First-principles data

According to r2SCAN meta-GGA, ordered Sn0.25Si0.375Ge0.375 in Pm, no. 6 has an average distance between Ge and its 4 nearest neighbours of 2.489 Å and an average distance between Si and its 4 nearest neighbours of 2.479 Å. At the DFT (PBEsol) level, ordered Si0.5Ge0.5O2 in C2221, no. 20 shows an average distance between Ge and its 4 nearest neighbours of 1.742 Å.